Calculated properties

crystal  system  functional  remark  result
bare W(110)  reaction C6H18NSi2* + H2O → SiMe3(NHSiMe3) + OH* at a full inhibitor layer of hexamethyldisilazane (bound by SiMe3(NHSiMe3) → Si2C6H18N* + ½ H2; 2.0 per nm²), 1.48 nm² cell  r2SCAN+rVV10  some of the layer's molecules broke further as it was packed  zero-point correction to the transition-state energy (relative to the separated reactants) -0.04 eV
α-cristobalite SiO$_2$(101) with 4.9 single Si-OH groups per nm²  reaction La-O-H* + Hf(NMe2)4 → La-O-Hf(NMe2)3* + HNMe2 (next cycle's ligand exchange; following O-H* + LaCp3 → O-La(C5H5)2* + CpH and then O-La(C5H5)2* + H2O → O-La(C5H5)(OH)* + CpH and then O-La(C5H5)(OH)* + H2O → O-La(OH)2* + CpH; the grafted La is bonded to two O and two OH of the surface), 1.63 nm² cell  r2SCAN+rVV10  -  zero-point correction to the transition-state energy (relative to the separated reactants) -0.01 eV; zero-point correction to the reaction energy (from the separated reactants to the separated products) 0.09 eV
BPSG with an atomic ratio B:P:Si = 3:2:14 (modeled as Si$_{28}$B$_6$P$_4$O$_{75}$)  reaction B-O + HCl → B-Cl + H-O of one molecule with one B-O bond, at one 1.37 Å bond picked for a low transition state, with the attacked B bonded to 3 O, and the leaving O to 1 B and 1 Si at an angle of 118° to the bond  r2SCAN+rVV10  the glass is a bond-switching model; the attacked bond doesn't fully break  zero-point correction to the transition-state energy (relative to the free gas and the empty glass) 0.03 eV; zero-point correction to the reaction energy (from the free gas and the empty glass) 0.13 eV
non-crystalline Al$_2$O$_3$ with 7.2 surface OH groups per square nanometer  reaction O-H* + RuCpEt(CO)2 → O-RuEt(CO)2* + CpH (RuCpEt(CO)2 = dicarbonyl(cyclopentadienyl)(ethyl)ruthenium), 1.11 nm² cell  r2SCAN+rVV10  one patch of a glass that a learned potential made; the slab has a lower form  zero-point correction to the transition-state energy (relative to the separated reactants) -0.10 eV
hydroxylated m-ZrO$_2$($\bar{1}$11) surface (4.5 bridging OH/nm²)  reaction C2H3O2* + H2O → AcOH + OH* at a full inhibitor layer of acetic acid (bound by AcOH + OH* → C2H3O2* + H2O; 4.5 per nm²), 1.33 nm² cell  r2SCAN+rVV10  the saddle may be that of another motion  zero-point correction to the transition-state energy (relative to the separated reactants) 0.10 eV
amorphous hydrogenated silicon carbide (a-SiC:H) containing 42 at.% hydrogen (Si$_{40}$C$_{44}$H$_{60}$ model)  reaction Si-H + H2 → Si-H + H2 of one molecule with one Si-H bond, at one 1.5 Å bond picked as typical, with the attacked Si bonded to 1 H and 3 C, and the leaving H to 1 Si  r2SCAN+rVV10  the glass is a bond-switching model; other bonds change too  zero-point correction to the transition-state energy (relative to the free gas and the empty glass) 0.08 eV
Si-rich a-SiN:H with 13 at.% H (Si$_{52}$N$_{56}$H$_{16}$ model)  reaction Si-Si + H2O → Si-OH + H-Si of one molecule with one Si-Si bond, at one 2.58 Å bond picked as typical, with the attacked Si bonded to 3 N and 1 Si, and the leaving Si to 3 N and 1 Si at angles of 100°, 117° and 123° to the bond  r2SCAN+rVV10  the glass is a bond-switching model; other bonds change too; the highest of 2 saddles  zero-point correction to the transition-state energy (relative to the free gas and the empty glass) -0.04 eV
amorphous HfSiO4  reaction Hf-O + HCl → Hf-Cl + H-O of one molecule with one Hf-O bond, at one 2.16 Å bond picked as typical, with the attacked Hf bonded to 7 O, and the leaving O to 1 Si and 2 Hf at angles of 91° and 137° to the bond  r2SCAN+rVV10  a learned potential made the glass; rough, as the saddle's unstable mode wasn't resolved; the attacked bond doesn't fully break  zero-point correction to the transition-state energy (relative to the free gas and the empty glass) 0.04 eV
organosilicate glass (SiCOH) with CH3/Si = 2/3 (Si$_{27}$C$_{18}$O$_{45}$H$_{54}$ model)  reaction Si-O + HBr → Si-Br + H-O of one molecule with one Si-O bond, at one 1.62 Å bond picked as typical, with the attacked Si bonded to 4 O, and the leaving O to 2 Si at an angle of 139° to the bond  r2SCAN+rVV10  the glass is a bond-switching model; rough, as the saddle's unstable mode wasn't resolved  zero-point correction to the transition-state energy (relative to the free gas and the empty glass) 0.11 eV
clean vicinal Si(001)-2×1 with rebonded SB steps  reaction SiH3CH3(g) → SiH2CH3* + H* (dissociative adsorption) at two neighbouring rebonded atoms at a step's foot (bare Si and bare Si), 4.73 nm² cell  r2SCAN+rVV10  the steps were kept buckled, though a level form with spins is lower in some methods  zero-point correction to the transition-state energy (relative to the separated reactants) -0.02 eV
non-crystalline Hf$_2$Si$_2$O$_5$N$_2$  reaction Si-O + H2O → Si-OH + H-O of one molecule with one Si-O bond, at one 1.64 Å bond picked for a low transition state, with the attacked Si bonded to 3 O and 1 N, and the leaving O to 1 Si and 2 Hf at angles of 90° and 138° to the bond  r2SCAN+rVV10  a learned potential made the glass; other bonds change too; the attacked bond doesn't fully break  zero-point correction to the transition-state energy (relative to the free gas and the empty glass) 0.03 eV; zero-point correction to the reaction energy (from the free gas and the empty glass) 0.11 eV
hydrogenated amorphous SiCN with 39 atomic percent hydrogen (simulated as Si$_{36}$N$_{22}$C$_{28}$H$_{54}$)  reaction Si-CH3 + HCl → Si-Cl + CH4 of one molecule with one Si-CH3 bond, at one 1.87 Å bond picked for a low transition state and for a low product, with the attacked Si bonded to 2 N and 2 C, and the leaving C to 3 H and 1 Si at angles of 110°, 111° and 113° to the bond  r2SCAN+rVV10  the glass is a bond-switching model; the highest of 2 saddles  zero-point correction to the transition-state energy (relative to the free gas and the empty glass) 0.01 eV
non-crystalline HfO$_2$ with 6.7 surface OH groups per square nanometer  reaction O-H* + RuCp2 → O-Ru(C5H5)* + CpH (RuCp2 = bis(cyclopentadienyl)ruthenium), 1.19 nm² cell  r2SCAN+rVV10  one patch of a glass that a learned potential made  zero-point correction to the transition-state energy (relative to the separated reactants) 0.00 eV
non-crystalline Si$_2$N$_2$O  reaction Si-O + H2O → Si-OH + H-O of one molecule with one Si-O bond, at one 1.61 Å bond picked as typical, with the attacked Si bonded to 3 O and 1 N, and the leaving O to 2 Si at an angle of 122° to the bond  r2SCAN+rVV10  a learned potential made the glass; the attacked bond doesn't fully break  zero-point correction to the transition-state energy (relative to the free gas and the empty glass) 0.04 eV